DFT results

Compound; Symmetry; Case; Functional; Remark; Result
CuAu-I ordered InGaAs₂; P-4m2; -; r2SCAN+rVV10; -; volume 25.2 Å³/atom
tetragonal PdCu₃Sb₂; P-4m2; -; r2SCAN; -; volume 16.7 Å³/atom
BaPaReN4; P4/nmm; -; r2SCAN+rVV10; -; calculated band gap 0.00 eV
orthorhombic ZnGaPS; Pmn2₁; -; r2SCAN; -; "density 4.12 g/cm³; cohesive energy 3.38 eV/atom"
cubic MnFeSb; F-43m; -; r2SCAN; -; magnetic moment 0.67 μB/atom
monoclinic CsLiGa₂Te₂Se₂; P2; -; r2SCAN+rVV10; with most of the surface rearranged; flatness of the equilibrium shape 1.47
tetragonal Sn₃Si; I-42d; -; r2SCAN; -; "density 5.15 g/cm³; energy above competing phases 89 meV/atom"
hexagonal ThHfMoRe₃; P6₃mc; without spin polarization; r2SCAN; -; "density 15.69 g/cm³; cohesive energy 6.84 eV/atom; states at Fermi level 0.987 per eV per atom"